DFT results

Y₂MgGeO₆ in R-3
functional: PET-OMat-S (machine-learned potential)
bulk modulus: 123 GPa

LaTeF in P63/mmc
functional: DFT-PBEsol
bulk modulus: 75 GPa